First-principles data

When Au5Ba2Bi3 (Ibam) is calculated with r²SCAN+rVV10, the average Ba Bader charge is 1.36 e, the average Au Bader charge is -0.64 e and the average Bi Bader charge is 0.16 e.

We ran r²SCAN on Hf2Sb2Ti3 (C2/m) and found that its average Hf Bader charge is 0.65 e, its average Ti Bader charge is 0.71 e and its average Sb Bader charge is -1.71 e.

We ran r²SCAN on Ca2NPdRh (P4/mmm) and found that its average Ca Bader charge is 1.40 e, its average Rh Bader charge is -0.21 e, its average Pd Bader charge is -1.23 e and its average N Bader charge is -1.36 e.

We ran r²SCAN on O8RbRhS2 (C2/m) and found that its average Rb Bader charge is 0.92 e, its average Rh Bader charge is 1.58 e, its average S Bader charge is 4.06 e and its average O Bader charge is -1.33 e.

We ran r²SCAN on Pu5Ru3 (I4/mcm) and found that its average Pu Bader charge is 0.83 e and its average Ru Bader charge is -1.39 e.

When BaN4NiPu2 (Cmcm) is calculated with r²SCAN, the average Ba Bader charge is 1.38 e, the average Ni Bader charge is 0.63 e, the average Pu Bader charge is 1.99 e and the average N Bader charge is -1.50 e.

We ran r²SCAN on Ca2InO6Ru (C2/m) and found that its average Ca Bader charge is 1.61 e, its average In Bader charge is 1.98 e, its average Ru Bader charge is 2.15 e and its average O Bader charge is -1.23 e.

When Sc6CN2S3 (C2/m) is calculated with r²SCAN, the average Sc Bader charge is 1.75 e, the average C Bader charge is -2.24 e, the average N Bader charge is -1.97 e and the average S Bader charge is -1.44 e.